{"formula": "Cd1 Hg1 Se1 Te1", "sg": "Pmm2", "case": "ε_biax = -1.5% in the (010) plane", "xc": "r2SCAN meta-GGA", "unit-cell edge length a [Å]": 4.446, "b-axis lattice constant [Å]": 4.584, "cell length c [Å]": 6.236, "crystal density [g/cm^3]": 6.789, "average distance from each atom to its closest neighbor [Å]": 2.714, "minimum first-shell coordination distance d_min of Cd [Å]": 2.675}
{"formula": "Nb1 O5 Ta1", "sg": "Pmm2", "xc": "DFT (PBEsol)", "unit-cell edge length a [Å]": 3.832, "b-axis lattice constant [Å]": 12.96, "cell length c [Å]": 3.902, "crystal density [g/cm^3]": 6.066, "average distance from each atom to its closest neighbor [Å]": 1.887, "minimum first-shell coordination distance d_min of Ta [Å]": 1.867}
{"formula": "ordered Ge0.9375Si0.0625", "sg": "P3m1", "case": "ε_biax = -1.2% in the (0001) plane", "xc": "DFT (PBE)", "unit-cell edge length a [Å]": 4.010, "cell length c [Å]": 26.72, "crystal density [g/cm^3]": 4.986, "average distance from each atom to its closest neighbor [Å]": 2.465, "minimum first-shell coordination distance d_min of Si [Å]": 2.448, "maximum first-shell bond length around silicon [Å]": 2.449}
{"formula": "Hf1 O8 Si2 Zr1", "sg": "I-4m2", "case": "ε_biax = +3% in the (001) plane", "xc": "DFT-LDA", "unit-cell edge length a [Å]": 6.738, "cell length c [Å]": 5.830, "crystal density [g/cm^3]": 5.695, "average distance from each atom to its closest neighbor [Å]": 1.719, "minimum first-shell coordination distance d_min of Zr [Å]": 2.180, "maximum first-shell bond length around zirconium [Å]": 2.224}